Computed values

Formula, Symmetry, System, Functional, Remark, Computed electronic band gap [eV]
PbIn₂Ni₅, "I4/mmm, #139", -, r2SCAN, -, 0.0
AlPd₂Nb, "P6₃/mmc, #194", constrained to the HfPd₂Al lattice, MS-B86bl, -, 0.0
ZnLiNaTe₂, "P3m1, #156", "under biaxial strain of +3% in the (0001) plane, other dimensions fixed", HSE06, -, 1.6
FeCdRbCsH₆, "P3m1, #156", constrained to the CsRbMgFeH₆ lattice, N12-SX, -, 3.7
Cd2GePbP4, I-4, -, HSE06, -, 0.8
Ni₃CoBa₂P₈, "P4̄m2, #115", -, HSE06, -, 0.0
IF5, Cmc21, at 2 GPa, CAM-B3LYP, -, 9.4
Mg₃As₂O₈, "Cmce, #64", -, r2SCAN, -, 3.7
SnHf₂, "I4/mmm, #139", -, r2SCAN+SOC, -, 0.0
C₆H₆BIO₂, "P1̄, #2", 1.5 GPa, DD-r2SCANH, -, 5.5
Ag₂CaGeS₄, "I4̄2m, #121", under uniaxial strain of -0.5% in the [001] direction, HSE06, -, 1.1
ordered AlSe₀.₅S₀.₅, "P2₁/m, #11", -, MS-PBEl, -, 1.6
In₄Na₄As₃P, "P1, #1", -, sX-LDA, -, 0.5
IrSiP, Pmn21, -, WC, -, 0.0
CSe₂, "Cmce, #64", 6 GPa, LDA, -, 0.8
Al2Se3S2, Cm, +2% uniaxial strain along [010], HSE06, -, 2.8
Ni₃PdFe₂Re₄, "P4mm, #99", -, PBEsol, -, 0.0
GaBN2, P3m1, -, HSEsol, -, 4.7
Li4CrFe3O8, P2/m, "-2.4% biaxial strain in the (001) plane, other dimensions held", r2SCAN, -, 0.2
RuCoZr₂Si₂, "C2/m, #12", -, LDA (VWN), -, 0.0
GeH₃BCl₅PSi, "P2₁/m, #11", 1 GPa, GW (G0W0 from r2SCAN), -, 5.1
Ba2PtNi3, R-3m, +1% uniaxial strain along [0001], HSE06, -, 0.0
WMoZrO₈, "Cm, #8", under uniaxial strain of +0.75% in the [010] direction, HSE06, -, 4.2
Au2InSn, R-3m, -, OFR2, doubtful: it relaxed to a cell whose proportions differ from the given one's by over 8%, 0.0
ordered Al₀.₈₇₅In₀.₁₂₅As, "P3̄m1, #164", -, PBEsol, -, 0.0
Al₂InZnMg, "I4mm, #107", -, HSEsol, -, 0.0
ordered Cd₀.₅Hg₀.₅S, "R3m, #160", +0.75% biaxial strain parallel to (101̄0), ωB97X, -, 5.4
Mo3Fe, Pm-3n, -, HSE06, -, 0.0
ZrSnO₃, "Amm2, #38", "under biaxial strain of +1% in the (010) plane, other dimensions fixed", HSE06, -, 2.9
AsF₃, "Fm3̄m, #225", -, GLLB-SC, -, 5.1
Zn₃Pt₁₂Cr, "P4/mmm, #123", -0.5% biaxial strain parallel to (001), PBEsol+DMFT, -, 0.0
RuPdF₆, "P312, #149", -, HSE06, -, 0.0